According to r2SCAN with HSE06 band edges, a film of calcium on aluminum arsenide (110) (remark: this method failed a lab check: a barrier's change between two contacts on one III–V crystal; this method failed a lab check: a barrier's change between two nitrides or other such compounds on Si or Ge) has an n-type SBH of 0.47 eV and a p-type SBH of 1.52 eV.
At the r2SCAN with HSE06 band edges level, Zr3Si2 on O-terminated diamond(110) (remark: this method failed its lab check) shows an n-type SBH of 3.17 eV and a p-type SBH of 2.13 eV.
According to r2SCAN+rVV10, AlGaN$_2$ (100)/ruthenium (10$\bar{1}$1) (remark: an idealized interface; this method failed its lab check) has a relaxed-ion inverse interface capacitance of -1.2 m²/F and an EOT increase with ions allowed to relax of -0.4 angstrom.
According to r2SCAN+rVV10 with HSE06 band edges, the interface between ruthenium aluminide (110) and magnesium carbonate (10$\bar{1}$4) has an n-type SBH of 2.66 eV.